At the r2SCAN+rVV10 level, SnGeSSe (space group P2_1/m) ((001)-plane biaxial strain: -1%) shows a strain energy E_s of 1.560 meV per atom and a ⟨σ_∥⟩ (tension positive) of -0.943 GPa.
According to PET-MAD-S 1.6 (machine-learned potential), X2-Y2SiO5 (space group C2/c) (+0.5% biaxial strain in the (010) plane) has a strain energy E_s of 0.544 meV per atom and a ⟨σ_∥⟩ (tension positive) of 1.279 GPa.
At the PBEsol level, ZnSiO3 ilmenite (+2.4% strain applied along the [0001] axis) shows a strain energy E_s of 4.087 meV per atom and a σ_uniaxial (tensile > 0) of 6.320 GPa.
At the PET-OMAD-S (machine-learned potential) level, TiSb3P (space group Pm) (+2% strain applied along the [010] axis) shows a strain energy E_s of 1.537 meV per atom and a σ_uniaxial (tensile > 0) of 1.073 GPa.
At the PBEsol level, KNaSrCaI6 (space group R3) (+2% strain applied along the [11-20] axis) shows a strain energy E_s of 0.611 meV per atom and a σ_uniaxial (tensile > 0) of 0.246 GPa.
At the r2SCAN level, MgZrF6 (space group P4/mmm) (+2.4% biaxial strain in (001), no Poisson relaxation) shows a strain energy E_s of 14.29 meV per atom and a ⟨σ_∥⟩ (tension positive) of 5.365 GPa.
At the rigid-ion Morse (force field) level, ScCr2AlO6 (space group R3) (+1.6% strain applied along the [0001] axis) shows a strain energy E_s of 2.229 meV per atom and a σ_uniaxial (tensile > 0) of 4.526 GPa.
At the GFN1-xTB (tight binding) level, PtNi3Si4 (space group Cmc2_1) (under +2.25% shear between [100] and [010]) (remark: doubtful: it relaxed to a cell whose proportions differ from the given one's by over 8%) shows a strain energy E_s of 0.464 meV per atom and a shear stress τ of 0.478 GPa.
According to rSCAN, ordered Ga0.4Al0.6P (space group Cm) (+0.75% strain applied along the [100] axis) has a strain energy E_s of 0.531 meV per atom and a σ_uniaxial (tensile > 0) of 1.186 GPa.
According to PBEsol, HgZn3S3Te (space group R3m) (+0.8% biaxial strain in the (0001) plane) has a strain energy E_s of 0.861 meV per atom and a ⟨σ_∥⟩ (tension positive) of 0.867 GPa.
According to rVV10, C10H24P2O4 (space group C2/m) (-2% strain applied along the [001] axis) has a strain energy E_s of -0.139 meV per atom and a σ_uniaxial (tensile > 0) of 0.190 GPa.
According to r2SCAN, a nanosheet of ZrSiTe (uniaxial Δa/a_0 = +2%, with a the shortest lattice vector) (remark: doubtful) has a strain energy E_s of 4.976 meV per atom.
According to PET-OMat-S (machine-learned potential), La4SnPbO10 (space group P2/m) (+4.5% strain applied along the [010] axis) has a strain energy E_s of 17.34 meV per atom and a σ_uniaxial (tensile > 0) of 8.732 GPa.
According to GFN1-xTB (tight binding), PbTi3O7 (space group P2_1/m) (uniaxially strained by +3% along [010], zero transverse strain) has a strain energy E_s of 7.173 meV per atom and a σ_uniaxial (tensile > 0) of 6.744 GPa.
At the HSE06 level, PtS (space group P42/m) (+2% biaxial strain in the (100) plane, other dimensions held) (remark: doubtful: two programs disagree under PBEsol) shows a strain energy E_s of 15.00 meV per atom.
According to HSE06, Ti2NbCo6Ni3 (space group R3m) ((11-20)-plane biaxial strain: +0.5%) has a strain energy E_s of 0.805 meV per atom and a ⟨σ_∥⟩ (tension positive) of 2.243 GPa.
At the r2SCAN level, BaPbHf2O6 (space group Pmm2) (under +4.5% shear between [001] and [010]) shows a strain energy E_s of 7.006 meV per atom and a shear stress τ of 3.475 GPa.
At the r2SCAN level, TaNbO5 (space group Pm) (+0.8% biaxial strain in the (001) plane) shows a strain energy E_s of 2.331 meV per atom and a ⟨σ_∥⟩ (tension positive) of 3.775 GPa.
At the PET-MAD-S 1.6 (machine-learned potential) level, Ni2AuSn4 (space group R-3m) (+3.6% biaxial strain in (11-20), no Poisson relaxation) shows a strain energy E_s of 29.39 meV per atom and a ⟨σ_∥⟩ (tension positive) of 6.032 GPa.
According to PBEsol, NbMoCr3C2 (space group Cm) (+2% uniaxial strain along [001]) has a strain energy E_s of 2.485 meV per atom and a σ_uniaxial (tensile > 0) of 3.963 GPa.
At the PET-OMat-S+D3(BJ) (machine-learned potential) level, Cs2TlAlCl6 (space group Fm-3m) ((111)-plane biaxial strain: -1.5%) shows a strain energy E_s of 1.079 meV per atom and a ⟨σ_∥⟩ (tension positive) of -0.361 GPa.
At the SevenNet-0 (machine-learned potential) level, Cu2TiSe2Te (space group Imm2) (+3% biaxial strain in the (001) plane, other dimensions held) shows a strain energy E_s of 10.73 meV per atom and a ⟨σ_∥⟩ (tension positive) of 2.258 GPa.
According to vdW-DF-cx, Pt2In3 (space group P-3m1) (-3% strain applied along the [0001] axis) (remark: doubtful) has a strain energy E_s of 7.753 meV per atom.
At the PBEsol level, NaSbV4O12 (space group P-1) (+3% biaxial strain in (001), no Poisson relaxation) shows a strain energy E_s of 5.013 meV per atom and a ⟨σ_∥⟩ (tension positive) of 2.077 GPa.